We ran r2SCAN+rVV10 on AlMe3 adsorbed on fluorinated β-Ga2O3(010), with 2.9 terminal F and 8.7 bridging F per nm² (molecular adsorption, coverage 0.73 nm⁻²) (remark: partly dissociated, with a bond stretched by over 18%; the surface is metastable, as it has a lower form; at best metastable, as a reacted form is lower in r2SCAN+rVV10) and found that its total Bader charge summed over the adsorbate atoms, net of nuclear charge is 0.47 e and its vacuum level shift upon adsorption is -0.84 eV. When a Ru-vacancy complex (RuCo–VCo) in alpha-cobalt (at the energy minimum of the migration path) is calculated with RPBE (remark: a rival form or path lies close; this method missed its lab check), the lowest principal value of the force dipole tensor (positive when it dilates the crystal) is 0.0 eV, the second-largest principal component of the elastic dipole tensor (positive if the defect expands the lattice) is 0.2 eV and the largest principal value of the elastic dipole tensor (positive for lattice expansion) is 2.7 eV. When thermal ALD, film: NiAl, starting surface: NiAl(110), mixed Al/Ni termination, pulse sequence: Ni(CH2CHCH2)2, Al(CH3)3 (doses: 10 Pa for 2 s then 100 Pa for 10 s, with 5 s purges) is calculated with a mean-field microkinetic model on RPBE//rev-vdW-DF2 (worse than guessing on published processes) (remark: this model missed its lab check; growth from the precursor alone may be false; the model has no sink for the precursor's carbon, so any that stays limits growth; no growth of NiAl, with solid C favoured; that may be false, as this functional puts deposition too far uphill; not yet steady), the net Al GPC at 300 °C is 0.022 atoms/nm² and the net Ni GPC at 300 °C is 0.00 atoms/nm². We ran rev-vdW-DF2 on rhodium (211) substrate carrying an adsorbed layer of atomic nitrogen (slab area 1.07 × 10⁻¹⁴ cm² per cell) and found that its Φ(θ = 0.9 nm⁻²) is 5.26 eV, its adsorbate Bader charge, averaged over the adlayer, at 0.9 adsorbates/nm² is -0.70 e, its Φ(θ = 3.7 nm⁻²) is 5.57 eV, its adsorbate Bader charge, averaged over the adlayer, at 3.7 adsorbates/nm² is -0.73 e, its Φ(θ = 5.6 nm⁻²) is 5.75 eV and its adsorbate Bader charge, averaged over the adlayer, at 5.6 adsorbates/nm² is -0.72 e. When one Ti atom on a free-standing 1H-MoS2 monolayer with an S tetravacancy, two adjacent sites vacant in both the top and bottom faces is calculated with r2SCAN+rVV10 (remark: not checked against measurements; leaving the opening costs more), the cross-layer diffusion barrier starting at the landing site is 1.87 eV. When an O vacancy in an a-HfO2 stack contacted on both sides by TiN(001) electrodes (mixed Hf/Ti site (2 Hf, 1 Ti), 2.0 Å from the electrode's outermost plane at interface 1, 8.6×10¹³ cm⁻²) is calculated with PBEsol (remark: one site in one model), the defect-induced gain in Bader electrons of the electrode is 0.54. When an F atom (bonded to Si and Ti of the surface; one of 2 alike) of reacted octafluorocyclobutane (split into F (on Ti), C4F5 (on Ti) and 2 × F (on Si and Ti)) on clean C54 TiSi2(001) surface (adsorbed at a surface density of 0.64 × 10¹⁴ per cm²) is calculated with PBEsol ΔSCF on r2SCAN+rVV10 geometries (remark: not checked against measurements; the thin slab distorts; the surface is metastable, as it has a lower form; other products may be lower), the F 1s core-level shift (CLS) from F bound to C in gas-phase C4F8 after conversion to the vacuum scale by adding the adsorbate-free surface's work function is -5.65 eV. We ran LDA on a (100) TiO2/ZrO2 SL (anatase) (1 and 1 cation planes in turn, stress-free, space group P21/m, the ideal anatase cell's axes) (remark: the same calculation in r2SCAN+rVV10 missed its lab check) and found that its soft-mode frequency ωs in the a direction is 161 cm^-1, its frequency of the b-polarised soft phonon is 50 cm^-1, its soft-mode frequency along the c axis is 283 cm^-1, its soft-mode fraction of the ionic dielectric constant along a is 0.18, its soft-mode share of the b-axis lattice permittivity is 0.23 and its soft-mode fraction of the ionic dielectric constant along c is 0.12. When an O atom (bonded to 1 In, 1 Ga and 1 Zn; 2.66 Å from the defect) at an O vacancy holding one H (charge +1; as H on metal; the missing O was bonded to 3 In and 1 Ga; nearest metals In at 1.9 Å, In at 2.5 Å, In at 2.6 Å, Ga at 2.7 Å and Zn at 3.0 Å) in amorphous indium gallium zinc oxide with an atomic ratio of In:Ga:Zn = 1:2:1 is calculated with LAK on r2SCAN geometries (remark: such values missed their lab check; a learned potential made the glass; includes a lasting rearrangement of the glass), the ¹⁷O quadrupole coupling C_Q (eQV_zz/h) is 5.43 MHz. We ran r2SCAN on r2SCAN+rVV10 geometries on an O atom (bonded to H and O, and to Ti of the surface) of intact adsorbed H2O2 on clean (100) surface of TiN (adsorbed at a surface density of 0.86 × 10¹⁴ per cm²) (remark: at best metastable, as a reacted form is lower) and found that its net Bader charge of the oxygen atom in the ground state is -0.72 e, its Bader charge of O with the core hole (hole charge included) is -0.84 e and its screening electrons gained by the adsorbate with the core hole (Bader count, which overstates charge transfer) is 0.94. We ran transition-state theory on ωB97M-V//r2SCAN+rVV10 on (dimethylamino)trimethylsilane adsorbed on AlN(0001) with 3/4 ML NH2 and 1/4 ML NH3 on the top-layer Al atoms (1.00 nm² surface unit cell, gas-phase pressure of 10 Pa) (remark: not checked against measurements; the polar slab has an unscreened field) and found that its base-10 logarithm of the equilibrium fractional coverage of the intact adsorbate at 250 °C, without reactions is -7.6. When the gas-phase dissociation InMe2(PH3) → InMe2 + PH3 is calculated with PBE0-D3(BJ)//ωB97X-D3(BJ) (remark: not checked against measurements), the 0 K bond dissociation energy is 0.27 eV. We ran r2SCAN with half a core hole on an O atom (neighbours Ga at 1.86 Å (which has 4 O), Ga at 1.86 Å (4 O), In at 2.17 Å (5 O)) in low-density amorphous InGaZnO4 (5.24 g/cm³) (pristine, quenched model 3, 1 eV broadening, energies calibrated against the measured ZnO peak) (remark: not checked against measurements; a learned potential made the glass) and found that its maximum cross-section σ_max of the 1st of 3 O K-edge absorption peaks is 0.86 Mb, its X-ray absorption cross-section σ at the 2nd of 3 O K-edge peaks is 1.16 Mb and its O K-edge XAS peak height (absolute cross section, 3rd of 3 peaks) is 0.75 Mb. When a Ga atom (bonded to 4 O at 1.83 to 1.91 Å) in amorphous indium gallium zinc oxide with an atomic ratio of In:Ga:Zn = 4:2:3 (melt-quench model no. 5, without defects) is calculated with r2SCAN (remark: such values missed their lab check; a learned potential made the glass), the C_Q(⁷¹Ga) is -13.4 MHz and the asymmetry parameter η of the electric field gradient tensor is 0.28. When MoOCl4 on clean α-MoO3(010) (molecular adsorption, coverage 0.77 nm⁻²) is calculated with r2SCAN+rVV10, the E_def,surf is 0.04 eV, the adsorbate preparation energy is 0.07 eV, the interaction energy between the distorted adsorbate and distorted surface is -0.86 eV, the change in nonlocal dispersion energy on adsorption is -0.44 eV, the zero-point vibrational energy difference upon adsorption is 0.02 eV and the highest harmonic ν̃ of the adsorbate is 1054 cm^-1. We ran DD-PBE0 on HSE06 geometries on a B–Mg defect pair (BSi–MgSi) in α-quartz silica (charge -2, spin 1/2, about C1 symmetry, nucleus: Si with 4 O at 1.59 to 1.63 Å, 3.09 Å from the atom with the most spin) (remark: the isotropic part lacks core polarization) and found that its isotropic HFCC of ²⁹Si is 2.38 MHz and its b(²⁹Si) (A∥ = a + 2b) is -0.46 MHz.